{"compound": "Sc₂Pd₉Ag", "space_group": "#123", "method": "r²SCAN", "g(EF) [per eV per atom]": 0.85}
{"compound": "LaRh₃Ga₂", "space_group": "#191", "method": "r²SCAN", "worst-axis ρ0λ [×10⁻¹⁶ Ω m²]": 24.7}
{"compound": "YTi₃Fe₈", "space_group": "#160", "method": "r²SCAN", "Y-4d N(EF) per eV per Y atom": 0.31, "Ti-3d N(EF) per eV per Ti atom": 0.56, "Fe-3d N(EF) per eV per Fe atom": 0.43}
{"compound": "C₆H₅ClN₆", "space_group": "#7", "method": "r²SCAN+rVV10", "Bader partial charge averaged over C sites [e]": 0.94, "Bader partial charge averaged over H sites [e]": 0.27, "Bader partial charge averaged over N sites [e]": -1.13, "Bader partial charge averaged over Cl sites [e]": -0.23}